First-principles data

Ru(PF3)5(ads) → Ru(PF3)4(ads) + PF3(ads) on I-covered Ru(0001), initial I coverage 2.5 atoms nm⁻², 1.59 nm² surface supercell by RPBE//rev-vdW-DF2 (remark: the layer has a lower arrangement that the search missed; the search may have missed a lower arrangement of the layer; the saddle is mainly another motion than the bond's breaking; a reactant or product has no intact minimum; the clean surface's value is doubtful; further bonds break past the saddle) => energy of the transition state less that on the clean surface, both relative to the gas 0.11 eV
bond-breaking step MoCl5* → MoCl4* + chlorine adatom on molybdenum (110) with a preadsorbed NH density of 10.7 nm⁻², 1.12 nm² surface supercell by optB88-vdW//rev-vdW-DF2 (remark: the same calculation in rev-vdW-DF2 missed its lab check on clean surfaces' barriers; the barrier may be too high, as the path starts above the reactants' lowest state; the layer rearranges into a higher form than its reference, and a lower one may exist; the clean surface's value is doubtful) => energy of the transition state less that on the clean surface, both relative to the gas 4.55 eV
reaction HCOOH* → CHOH* + O* on Rh(211) precovered with 1.7 hfac per nm², 1.78 nm² cell, hfac: hexafluoroacetylacetonate by rev-vdW-DF2 (remark: this method missed its lab check on clean surfaces' barriers; the search may have missed a lower arrangement of the layer; the clean surface's cell may differ in width) => energy of the transition state less that on the clean surface, both relative to the gas 0.08 eV